Simulation summary

SrLaAl3O7 [Cmm2, no. 35], (311) face by DFT (r2SCAN) → surface energy 1.4 J m⁻²
BaSrLaBiO6 [P-1], (11-2) surface by DFT (r2SCAN) → surface energy 1.0 J m⁻²
Ti5Zn2Al [I4/mmm, no. 139], (100) face by DFT (r2SCAN) → surface energy 1.8 J m⁻²
Sr2NiGe3 [Fmmm, no. 69], (110) face, no spin by DFT (r2SCAN) → surface energy 0.8 J m⁻²